Calculated properties

compound; symmetry; method; result
B2 LuAu; Pm-3m; DFT-r2SCAN; "plasma energy ħω_p (r2SCAN) 6.23 eV; line resistivity at 8 nm linewidth and 300 K (square cross-section, r2SCAN) 25.7 μΩ·cm; phonon-limited resistivity at 77 K from the Ziman formula (r2SCAN) 4.26 μΩ·cm; r2SCAN phonon-limited TCR at room temperature 0.34 % per K; Drude relaxation time at room temperature 6.9 fs; r2SCAN electrical resistivity anisotropy ratio (max/min) 1"
La3Ta2N6; I4/mmm; DFT-r2SCAN; "plasma energy ħω_p (r2SCAN) 2.83 eV; line resistivity at 8 nm linewidth and 300 K (square cross-section, r2SCAN) 49.8 μΩ·cm; phonon-limited resistivity at 77 K from the Ziman formula (r2SCAN) 5.69 μΩ·cm; r2SCAN phonon-limited TCR at room temperature 0.423 % per K; τ_Drude (300 K, r2SCAN) 11.9 fs; r2SCAN electrical resistivity anisotropy ratio (max/min) 110.19"
ScAu2; I4/mmm; DFT-r2SCAN; "plasma energy ħω_p (r2SCAN) 4.62 eV; line resistivity at 8 nm linewidth and 300 K (square cross-section, r2SCAN) 23.6 μΩ·cm; phonon-limited resistivity at 77 K from the Ziman formula (r2SCAN) 1.89 μΩ·cm; r2SCAN phonon-limited TCR at room temperature 0.35 % per K; τ_Drude (300 K, r2SCAN) 22.7 fs; electrical resistivity anisotropy ratio (max/min) 1.17"
Heusler LuNi2Sn; -; DFT-r2SCAN; "plasma energy ħω_p (r2SCAN) 4.00 eV; line resistivity at 8 nm linewidth and 300 K (square cross-section, r2SCAN) 58.6 μΩ·cm; phonon-limited resistivity at 77 K from the Ziman formula (r2SCAN) 9.63 μΩ·cm; r2SCAN phonon-limited TCR at room temperature 0.34 % per K; τ_Drude (300 K, r2SCAN) 6.6 fs; r2SCAN electrical resistivity anisotropy ratio (max/min) 1"
LiCuP; P4/nmm; DFT-r2SCAN; "plasma energy ħω_p (r2SCAN) 5.05 eV; line resistivity at 8 nm linewidth and 300 K (square cross-section, r2SCAN) 22.3 μΩ·cm; phonon-limited resistivity at 77 K from the Ziman formula (r2SCAN) 1.37 μΩ·cm; phonon-limited (1/ρ)(dρ/dT) at room temperature 0.394 % per K; τ_Drude (300 K, r2SCAN) 14.7 fs; r2SCAN electrical resistivity anisotropy ratio (max/min) 2.55"
ThSnPo; I4/mmm; DFT-r2SCAN; "plasma energy ħω_p (r2SCAN) 2.80 eV; line resistivity at 8 nm linewidth and 300 K (square cross-section, r2SCAN) 69.9 μΩ·cm; phonon-limited resistivity at 77 K from the Ziman formula (r2SCAN) 5.75 μΩ·cm; r2SCAN phonon-limited TCR at room temperature 0.35 % per K; τ_Drude (300 K, r2SCAN) 21.8 fs; electrical resistivity anisotropy ratio (max/min) 5.35"
LaAg2Si2; I4/mmm; DFT-r2SCAN; "plasma energy ħω_p (r2SCAN) 4.31 eV; line resistivity at 8 nm linewidth and 300 K (square cross-section, r2SCAN) 35.2 μΩ·cm; phonon-limited resistivity at 77 K from the Ziman formula (r2SCAN) 2.17 μΩ·cm; phonon-limited (1/ρ)(dρ/dT) at room temperature 0.37 % per K; τ_Drude (300 K, r2SCAN) 17.9 fs; r2SCAN electrical resistivity anisotropy ratio (max/min) 1.05"
antiperovskite Sc3InN; Pm-3m; DFT-r2SCAN; "plasma energy ħω_p (r2SCAN) 2.97 eV; line resistivity at 8 nm linewidth and 300 K (square cross-section, r2SCAN) 49.2 μΩ·cm; phonon-limited resistivity at 77 K from the Ziman formula (r2SCAN) 1.61 μΩ·cm; r2SCAN phonon-limited TCR at room temperature 0.42 % per K; τ_Drude (300 K, r2SCAN) 25.8 fs; r2SCAN electrical resistivity anisotropy ratio (max/min) 1"
LiMgIrAl; P4/nmm; DFT-r2SCAN; "plasma energy ħω_p (r2SCAN) 6.42 eV; line resistivity at 8 nm linewidth and 300 K (square cross-section, r2SCAN) 16.9 μΩ·cm; phonon-limited resistivity at 77 K from the Ziman formula (r2SCAN) 1.13 μΩ·cm; r2SCAN phonon-limited TCR at room temperature 0.38 % per K; τ_Drude (300 K, r2SCAN) 15.8 fs; r2SCAN electrical resistivity anisotropy ratio (max/min) 1.22"
Li2BeSi; P6_3/mmc; DFT-r2SCAN; "plasma energy ħω_p (r2SCAN) 2.59 eV; line resistivity at 8 nm linewidth and 300 K (square cross-section, r2SCAN) 53.6 μΩ·cm; phonon-limited resistivity at 77 K from the Ziman formula (r2SCAN) 1.43 μΩ·cm; r2SCAN phonon-limited TCR at room temperature 0.49 % per K; τ_Drude (300 K, r2SCAN) 27.9 fs; electrical resistivity anisotropy ratio (max/min) 3.86"
CaAu2Si2; I4/mmm; DFT-r2SCAN; "plasma energy ħω_p (r2SCAN) 5.70 eV; line resistivity at 8 nm linewidth and 300 K (square cross-section, r2SCAN) 25.7 μΩ·cm; phonon-limited resistivity at 77 K from the Ziman formula (r2SCAN) 2.41 μΩ·cm; r2SCAN phonon-limited TCR at room temperature 0.36 % per K; τ_Drude (300 K, r2SCAN) 11.2 fs; r2SCAN electrical resistivity anisotropy ratio (max/min) 1.55"
ThPdAl; P-62m; DFT-r2SCAN; "plasma energy ħω_p (r2SCAN) 3.06 eV; line resistivity at 8 nm linewidth and 300 K (square cross-section, r2SCAN) 38.3 μΩ·cm; phonon-limited resistivity at 77 K from the Ziman formula (r2SCAN) 9.29 μΩ·cm; phonon-limited (1/ρ)(dρ/dT) at room temperature 0.35 % per K; τ_Drude (300 K, r2SCAN) 11.2 fs; r2SCAN electrical resistivity anisotropy ratio (max/min) 2.28"
Nb2TcOs; Fm-3m; DFT-r2SCAN; "plasma energy ħω_p (r2SCAN) 5.68 eV; line resistivity at 8 nm linewidth and 300 K (square cross-section, r2SCAN) 40.0 μΩ·cm; phonon-limited resistivity at 77 K from the Ziman formula (r2SCAN) 4.03 μΩ·cm; r2SCAN phonon-limited TCR at room temperature 0.37 % per K; τ_Drude (300 K, r2SCAN) 5.3 fs; r2SCAN electrical resistivity anisotropy ratio (max/min) 1"
Hf3Te2; I4/mmm; DFT-r2SCAN; "plasma energy ħω_p (r2SCAN) 2.99 eV; line resistivity at 8 nm linewidth and 300 K (square cross-section, r2SCAN) 61.2 μΩ·cm; phonon-limited resistivity at 77 K from the Ziman formula (r2SCAN) 13.21 μΩ·cm; r2SCAN phonon-limited TCR at room temperature 0.34 % per K; τ_Drude (300 K, r2SCAN) 8.9 fs; r2SCAN electrical resistivity anisotropy ratio (max/min) 11.41"
ZrTa2Tc2Os; Pmma; DFT-r2SCAN; "plasma energy ħω_p (r2SCAN) 4.76 eV; line resistivity at 8 nm linewidth and 300 K (square cross-section, r2SCAN) 20.0 μΩ·cm; phonon-limited resistivity at 77 K from the Ziman formula (r2SCAN) 0.63 μΩ·cm; r2SCAN phonon-limited TCR at room temperature 0.375 % per K; τ_Drude (300 K, r2SCAN) 43.5 fs; r2SCAN electrical resistivity anisotropy ratio (max/min) 1.75"
Cu3TiTe4; P-43m; DFT-r2SCAN; "plasma energy ħω_p (r2SCAN) 2.33 eV; line resistivity at 8 nm linewidth and 300 K (square cross-section, r2SCAN) 150.7 μΩ·cm; electron-phonon resistivity at 77 K in the Ziman approximation 23.53 μΩ·cm; r2SCAN phonon-limited TCR at room temperature 0.35 % per K; τ_Drude (300 K, r2SCAN) 7.2 fs; r2SCAN electrical resistivity anisotropy ratio (max/min) 1"
L12 MgPt3; -; DFT-r2SCAN; "plasma energy ħω_p (r2SCAN) 6.68 eV; line resistivity at 8 nm linewidth and 300 K (square cross-section, r2SCAN) 21.2 μΩ·cm; phonon-limited resistivity at 77 K from the Ziman formula (r2SCAN) 2.49 μΩ·cm; phonon-limited (1/ρ)(dρ/dT) at room temperature 0.35 % per K; τ_Drude (300 K, r2SCAN) 8.4 fs; r2SCAN electrical resistivity anisotropy ratio (max/min) 1"
La2TlH2; I4/mmm; DFT-r2SCAN; "plasma energy ħω_p (r2SCAN) 3.27 eV; line resistivity at 8 nm linewidth and 300 K (square cross-section, r2SCAN) 69.7 μΩ·cm; phonon-limited resistivity at 77 K from the Ziman formula (r2SCAN) 12.20 μΩ·cm; phonon-limited (1/ρ)(dρ/dT) at room temperature 0.355 % per K; τ_Drude (300 K, r2SCAN) 8.5 fs; r2SCAN electrical resistivity anisotropy ratio (max/min) 1.6"
YbPd2Ge2; I4/mmm; DFT-r2SCAN; "plasma energy ħω_p (r2SCAN) 4.69 eV; line resistivity at 8 nm linewidth and 300 K (square cross-section, r2SCAN) 31.7 μΩ·cm; electron-phonon resistivity at 77 K in the Ziman approximation 5.65 μΩ·cm; r2SCAN phonon-limited TCR at room temperature 0.35 % per K; τ_Drude (300 K, r2SCAN) 8.1 fs; r2SCAN electrical resistivity anisotropy ratio (max/min) 1.49"
Li5BCH2; P-6m2; DFT-r2SCAN; "plasma energy ħω_p (r2SCAN) 3.94 eV; line resistivity at 8 nm linewidth and 300 K (square cross-section, r2SCAN) 24.0 μΩ·cm; phonon-limited resistivity at 77 K from the Ziman formula (r2SCAN) 1.51 μΩ·cm; phonon-limited (1/ρ)(dρ/dT) at room temperature 0.45 % per K; τ_Drude (300 K, r2SCAN) 16.5 fs; r2SCAN electrical resistivity anisotropy ratio (max/min) 60.36"
SrNiSi3; I4mm; DFT-r2SCAN; "plasma energy ħω_p (r2SCAN) 4.86 eV; line resistivity at 8 nm linewidth and 300 K (square cross-section, r2SCAN) 29.3 μΩ·cm; electron-phonon resistivity at 77 K in the Ziman approximation 2.07 μΩ·cm; r2SCAN phonon-limited TCR at room temperature 0.39 % per K; τ_Drude (300 K, r2SCAN) 10.4 fs; r2SCAN electrical resistivity anisotropy ratio (max/min) 1.9"
B2 LaTl; -; DFT-r2SCAN; "plasma energy ħω_p (r2SCAN) 3.54 eV; line resistivity at 8 nm linewidth and 300 K (square cross-section, r2SCAN) 88.9 μΩ·cm; phonon-limited resistivity at 77 K from the Ziman formula (r2SCAN) 13.03 μΩ·cm; r2SCAN phonon-limited TCR at room temperature 0.34 % per K; τ_Drude (300 K, r2SCAN) 7.0 fs; r2SCAN electrical resistivity anisotropy ratio (max/min) 1"
Ni3Pb2S2; R-3m; DFT-r2SCAN; "plasma energy ħω_p (r2SCAN) 2.00 eV; line resistivity at 8 nm linewidth and 300 K (square cross-section, r2SCAN) 141.1 μΩ·cm; phonon-limited resistivity at 77 K from the Ziman formula (r2SCAN) 17.55 μΩ·cm; r2SCAN phonon-limited TCR at room temperature 0.35 % per K; Drude relaxation time at room temperature 13.6 fs; r2SCAN electrical resistivity anisotropy ratio (max/min) 1.29"
Sr2IrH6; Fm-3m; DFT-r2SCAN; "plasma energy ħω_p (r2SCAN) 2.89 eV; line resistivity at 8 nm linewidth and 300 K (square cross-section, r2SCAN) 49.2 μΩ·cm; phonon-limited resistivity at 77 K from the Ziman formula (r2SCAN) 3.61 μΩ·cm; r2SCAN phonon-limited TCR at room temperature 0.42 % per K; τ_Drude (300 K, r2SCAN) 27.4 fs; r2SCAN electrical resistivity anisotropy ratio (max/min) 1"